* Pd6Si in P4/mmm, on the lattice of Au6Si: DFT-PBEsol average nearest-neighbour interatomic distance 2.637 angstrom, average distance from the Pd site to its first coordination shell 2.825 angstrom
* monoclinic HfZrTiPtS8 in P2/m, No. 10: r²SCAN+rVV10 theoretical E_g^dir 0.685 eV
* tetragonal CrPt4CoP in P4/mmm, No. 123: DFT-PBEsol (remark: doubtful) E_f -0.25 eV atom⁻¹
* orthorhombic CsTlPdSe2 in Imm2, No. 44: DFT-PBEsol E_f -0.61 eV atom⁻¹